a-InGaZnO4 (low density, 4.75 g/cc), O atom (bonded to 1 In and 2 Ga; 3.79 Å from the defect) at an O vacancy holding two H (charge 0; as two H on metals; the missing O was bonded to 1 In and 3 Zn; nearest metals Zn at 1.9 Å, In at 2.0 Å, Zn at 2.1 Å, Zn at 2.9 Å and Zn at 3.1 Å) / r2SCAN meta-GGA (remark: not checked against measurements; a learned potential made the glass; with the core hole its sign may differ) / O 1s BE shift (initial state only) vs. mean O BE of the defect-free film 0.05 eV / change in the atom's initial-state O 1s binding energy on introducing the defect -0.11 eV
a-InGaO (In:Ga = 3:1), O atom (bonded to 2 In and 1 Ga; 3.38 Å from the defect) at interstitial H (charge -1; as H on metal; nearest metals In at 1.7 Å, Ga at 2.3 Å, In at 3.0 Å, Ga at 3.2 Å and Ga at 3.2 Å) / r2SCAN meta-GGA (remark: not checked against measurements; a learned potential made the glass; the structure isn't a minimum in HSE06; usually not the lowest form at this charge; includes a lasting rearrangement of the glass; without the cell's charged background, about 0.2 eV higher per unit of positive charge; with the core hole its sign may differ) / O 1s BE shift (initial state only) vs. mean O BE of the defect-free film -0.21 eV / change in the atom's initial-state O 1s binding energy on introducing the defect 0.09 eV
amorphous In-Ga-Zn oxide (In:Ga:Zn = 2:1:2), O atom (bonded to 4 In; 3.62 Å from the defect) at an O vacancy (charge +2; the missing O was bonded to 2 In, 1 Ga and 1 Zn; nearest metals Zn at 2.0 Å, Ga at 2.4 Å, In at 2.4 Å, In at 2.4 Å and Zn at 3.2 Å) / r2SCAN meta-GGA (remark: not checked against measurements; a learned potential made the glass; includes a lasting rearrangement of the glass; without the cell's charged background, about 0.2 eV higher per unit of positive charge; with the core hole its sign may differ) / O 1s BE shift (initial state only) vs. mean O BE of the defect-free film 0.81 eV / change in the atom's initial-state O 1s binding energy on introducing the defect 0.15 eV